First-principles data

formula & symmetry & case & functional & remark & result & expt. \\
\hline
LiZnPSe$_4$ & I$\bar{4}$, No. 82 & same cell size and shape as LiZnPS$_4$ & DFT-PBEsol & without LO-TO splitting & maximum zone-center phonon frequency (no LO-TO splitting) 451 cm^-1 & - \\
orthorhombic CaTiO3 & Pnma & +1% uniaxial strain along [001], other dimensions held & r2SCAN0 & - & calculated band-gap energy 4.9 eV & unstrained CaTiO3 (Pnma): band gap = 3.6 eV (approximate) \\